Simulation summary

Zr2Ti3N5 (space group C2/m), (001) surface, 9.8 Å film | DFT-PBEsol | WF 2.26 eV